tetragonal Ca5PdCd4 in P4/mmm; DFT (PBEsol); formation energy -0.40 eV/atom
orthorhombic FePdB2 in Imma, no spin; DFT (PBEsol); lattice constant a 2.968 Å; lattice constant b 3.185 Å; lattice constant c 15.03 Å; density 8.600 g/cm³; mean distance to the nearest neighbour 1.980 Å